Calculated properties

r2SCAN+rVV10 run on bare Mo(110), bis(ethylbenzene)molybdenum adsorbed on a full inhibitor layer of aniline (bound by aniline → C6H6N* + ½ H2; 2.6 per nm²), less one molecule per cell,, 1.54 nm² cell finished: minimum interatomic distance between H of the adsorbed molecule and Mo of the substrate surface = 1.89 Å, minimum interatomic distance between C of the adsorbed molecule and Mo of the substrate surface = 2.30 Å, shortest Mo(molecule)–Mo(surface) distance = 2.63 Å, precursor Mo height above the top non-hydrogen atom of the undisturbed layer = -0.1 Å, net Bader charge on the adsorbed molecule = -0.73 e